DFT results

orthorhombic ordered AlSb0.5As0.5 (space group Cmmm), 3/3 SL | hybrid DFT (HSE06) | strong-absorption edge at α = 10 × 10⁴ cm⁻¹: 2.892 eV | reflectivity at 589 nm: 28.36 % | refractive index at 589 nm: 3.278 | k at 589 nm: 0.042 | refractive index at 193 nm: 1.444 | k at 193 nm: 2.696
tetragonal B2AsP (space group P-4m2), 4/4 SL | DFT-LDA | strong-absorption edge at α = 10 × 10⁴ cm⁻¹: 3.408 eV | reflectivity at 589 nm: 29.43 % | refractive index at 589 nm: 3.371 | k at 589 nm: 0.004 | refractive index at 193 nm: 2.506 | k at 193 nm: 3.517
InSe (space group Pnnm) | DFT (PBEsol) (remark: doubtful: it relaxed to a cell whose proportions differ from the given one's by over 8%) | strong-absorption edge at α = 10 × 10⁴ cm⁻¹: 1.413 eV | reflectivity at 589 nm: 45.53 % | refractive index at 589 nm: 4.595 | k at 589 nm: 1.561 | refractive index at 193 nm: 1.435 | k at 193 nm: 2.253
monoclinic ordered Cu2GeTe0.5S0.5Se2 (space group Cm), 2/2 SL | DFT (r2SCAN) (remark: doubtful: differences from other cells or methods may come from unequal k-meshes, smearings or other settings) | strong-absorption edge at α = 10 × 10⁴ cm⁻¹: 1.159 eV
triclinic ordered Sc0.25Ga0.25In0.25Al0.25N (space group P1), 2/2 SL | DFT (r2SCAN) (remark: doubtful: the cells may differ in a second way, such as a distortion that only some of them made, so their differences needn't come from the stated change) | strong-absorption edge at α = 10 × 10⁴ cm⁻¹: 3.865 eV
TiSnO4 (space group P2/c), 1 + 1 superlattice | DFT (r2SCAN) | strong-absorption edge at α = 10 × 10⁴ cm⁻¹: 3.616 eV | reflectivity at 589 nm: 17.01 % | k at 589 nm: 0.000 | refractive index at 193 nm: 2.140 | k at 193 nm: 0.969
Cd4S2SeTe (space group I-4) | DFT (r2SCAN) | strong-absorption edge at α = 10 × 10⁴ cm⁻¹: 2.764 eV | reflectivity at 589 nm: 21.46 % | refractive index at 589 nm: 2.699 | k at 589 nm: 0.254 | refractive index at 193 nm: 1.829 | k at 193 nm: 1.757
scheelite hafnium germanate | DFT (PBEsol) | strong-absorption edge at α = 10 × 10⁴ cm⁻¹: 4.649 eV | reflectivity at 589 nm: 14.60 % | refractive index at 589 nm: 2.237 | k at 589 nm: 0.000 | refractive index at 193 nm: 2.978 | k at 193 nm: 0.785